Simulation summary

| crystal | space group | theory | remark | result |
|---|---|---|---|---|
| Sc3AlCrN5 | P3m1 | r²SCAN | - | largest atomic moment 2.38 μB; magnetisation 0.00 T; size of the spin polarisation at Fermi level 0.00 %; lead of parallel spins over the best other order -73 meV per magnetic atom |
| DyNiPtO4 | P-1 | r²SCAN+U | 4f moments left out | largest atomic moment 0.99 μB; magnetisation 0.00 T; lead of parallel spins over the best other order -61.5 meV per magnetic atom |